Crystal	Symmetry	experiment	Method	Result
InNiPdAl	#216	-	SevenNet-l3i5 (machine-learned potential)	ΔEf -0.46 eV per atom
Cu2SiS2Se	Imm2	-	PET-OMAD-S (machine-learned potential)	wavenumber of the lowest-lying optical phonon at the Brillouin zone centre (negative if imaginary) 69.53 cm^-1
wurtzite GaAs	P63mc	GaAs (sphalerite, F-43m): band gap 1.43 eV (at Γ)	DFT-r2SCAN	theoretical lowest direct bandgap 0.967 eV
AlAuHf	#189	-	optPBE-vdW	ΔEf -0.56 eV per atom